1. Lu₂FeB₆ (Pbam): r²SCAN electrons per atom (filled shells, Lu 5d) 2.2, band centre from the Fermi level (filled shells, Lu 5d) -4.48 eV, electrons per atom (filled shells, Lu 4f) 14, band centre from the Fermi level (filled shells, Lu 4f) -4.26 eV, electrons per atom (filled shells, Fe 3d) 6.8, band centre from the Fermi level (filled shells, Fe 3d) -2.29 eV
2. FeNi₃Rh (P1): r²SCAN electrons per atom (filled shells, Fe 3d) 6.6, band centre from the Fermi level (filled shells, Fe 3d) -3.45 eV, electrons per atom (filled shells, Ni 3d) 8.8, band centre from the Fermi level (filled shells, Ni 3d) -2.26 eV, electrons per atom (filled shells, Rh 4d) 8.4, band centre from the Fermi level (filled shells, Rh 4d) -3.07 eV